{"compound": "a Si dangling bond (backed by two C and one O) near the interface of SiO2 on 3C-SiC(001)", "system": "0.8 Å into the 3C-SiC from interface 1, total charge 0, reaction: Si• + HF → Si-F + H", "method": "RPBE + transition-state theory with a kT/h prefactor", "remark": "one path at one site in one model; the released atom ends up bonded, not free; not checked against measurements", "log10 of the zero-point-corrected forward rate per second (at 125 °C)": -7.8, "log10 of the zero-point-corrected forward rate per second (at 400 °C)": 0.9}